Calculated properties

When a (11-20)-oriented GeBiTe<sub>2</sub> surface [R-3m] (4.1 Å thick film) is calculated with PBEsol (remark: doubtful), the density of states within about 0.2 eV of the Fermi level is 0.434 states/eV per atom.
When P incorporated on the S sublattice (site 1 of 5) in ordered ZnS<sub>0.625</sub>Se<sub>0.375</sub> [P3m1] (20% P-doped) is calculated with PBEsol, the calculated widest gap near the Fermi level is 0.531 eV and the calculated gap between filled and empty levels is 0.000 eV.
When a 2D form of tungsten disulphide [P6<sub>3</sub>/mmc] (4 monolayers) is calculated with PBE+D3(BJ), the mean electron effective mass is 0.55 electron masses.
When NiPtGeSi [Pmn2<sub>1</sub>] is calculated with PBEsol, the density of states within about 0.2 eV of the Fermi level is 0.266 states/eV per atom.
When neutral interstitial Cu in Ge<sub>2</sub>BiSb<sub>3</sub>Te<sub>8</sub> [P1] (28 atoms per supercell, pure elements as reference) is calculated with AM05 (remark: doubtful: it includes the strain energy of another functional's geometry), the formation energy is 0.46 eV.
We ran SCAN on titanium tin tantalum sulfide (TiSnTaS<sub>6</sub>) [P3m1] and found that its density of states within about 0.4 eV of the Fermi level is 0.239 states/eV per atom.
When P incorporated on the N sublattice (next to 2 Nb and 4 Ta) in NbTaCN [Pmm2] (25% P-doped) is calculated with rev-vdW-DF2, the density of states within about 0.4 eV of the Fermi level is 0.365 states/eV per atom.
We ran PET-OMAD-S (machine-learned potential) on the (100) face of lutetium ruthenium silicide (LuRu<sub>2</sub>Si<sub>2</sub>) [I4/mmm] (6.2 Å thick film) and found that its surface energy is 2.34 J/m².
We ran SevenNet-0 (machine-learned potential) on InAl2P2As [P3m1] and found that its elastic constant C44 is 26.93 GPa.
We ran PBE on indium gallium aluminum antimonide (InGa<sub>2</sub>Al<sub>3</sub>Sb<sub>6</sub>) [P31m] and found that its lattice constant a is 7.681 Å, its lattice constant c is 7.296 Å, its density is 4.748 g/cm³, its mean distance to the nearest neighbour is 2.705 Å and its shortest distance between two atoms is 2.675 Å.
When the (100) surface of BiNbTe4 [Pmn21] (5.7 Å film) is calculated with PBEsol, the surface energy is 0.39 J/m².
We ran PBE on W incorporated on the Ta sublattice in ordered LiTa<sub>0.5</sub>Nb<sub>0.5</sub>O<sub>3</sub> [Amm2] (1 out of 4) and found that its lattice constant a is 5.652 Å, its lattice constant b is 6.611 Å, its lattice constant c is 7.677 Å, its mean distance from the doped site to its 5 nearest neighbours is 1.939 Å and its change in volume per atom is -0.152 %.